{"compound": "RuCp2 adsorbed on Ru(0001), with a quarter layer of O in hcp hollows (2×2)", "system": "molecular adsorbate, areal density 0.99 nm⁻²", "method": "rev-vdW-DF2", "shortest C(adsorbate)-Ru(surface) bond length [angstrom]": 2.38}